vdW-DF3-opt2 gives Hg6SeSTe4 (space group C2) a hole mass (harmonic mean over directions) of 0.765 m_e. WC predicts that Ag2ScInS4 (space group I-4, #82) has a hole mass (harmonic mean over directions) of 1.978 m_e, a shear modulus (Hill average) of 9.26 GPa, a Young's modulus (Hill average) of 26.56 GPa, a highest zone-centre vibration of the computed cell of 352.6 cm⁻¹, a Poisson's ratio (Hill average) of 0.435 and a longitudinal speed of sound in a polycrystal of 4.270 km/s. DFT-PBEsol gives Al5As3P2 (space group R3m) a hole mass (harmonic mean over directions) of 0.289 m_e. MS0 predicts that AgZnPO4 (silver zinc phosphate) (space group I-4, #82) (remark: doubtful) has a hole mass (harmonic mean over directions) of 4.385 m_e.